compound  system  method  mixing energy relative to isostructural MoReS4 and MoNbS4 sheets [meV atom⁻¹]
Mo2NbReS8  isolated sheet  PET-MAD-S 1.6 (machine-learned potential)  -67.77